Calculated properties

When lithium calcium copper antimonide (LiCa2CuSb4) in P-4m2 is calculated with r²SCAN+rVV10, the density is 5.49 g/cm³, the energy above competing phases is 64 meV/atom and the states at Fermi level is 0.44 per eV per atom.

We ran PBEsol on rhodium hydride (Rh2H3) in P-4m2 and found that its net moment is 0.0 μB/atom.

We ran r²SCAN+rVV10 on potassium titanium sulfide (K2TiS3) in Cmcm and found that its computed Kane energy of the transition across the least direct gap is 0.61 eV and its computed height of the onset of absorption above the band gap is 0.03 eV.

We ran r2SCAN on TiGeTe in P4/nmm and found that its volume is 22 Å³/atom.

We ran r²SCAN+rVV10 on Sr3Ge3H2 in C2/m and found that its density is 4.22 g/cm³, its energy above competing phases is 13 meV/atom, its cohesive energy is 3.49 eV/atom and its states at Fermi level is 0.09 per eV per atom.

When K2LaO5As in Pna21 is calculated with r2SCAN, the density is 4.14 g/cm³, the energy above competing phases is 63 meV/atom and the cohesive energy is 4.86 eV/atom.

When the Sr-Rh-Zn compound SrRh4Zn6 in P-6m2 is calculated with PBEsol, the net moment is 0.0 μB/atom.

We ran HSE06 on potassium chloride (KCl3) in Pnma and found that its computed band gap is 4.2 eV.